DFT results

- cubic SnCa3Se4 in Pm-3m: vdW-DF3-opt2 (remark: doubtful) alloy formation enthalpy from the Fm-3m parent compounds SnSe and CaSe 0.788 meV per atom
- cubic Sn3CaSe4 in Pm-3m: HSE06 hybrid DFT (remark: doubtful) alloy formation enthalpy from the Fm-3m parent compounds SnSe and CaSe 0.011 meV per atom
- tetragonal SnCaSe2 in P4/mmm: r²SCANh (remark: doubtful) alloy formation enthalpy from the Fm-3m parent compounds SnSe and CaSe 2.575 meV per atom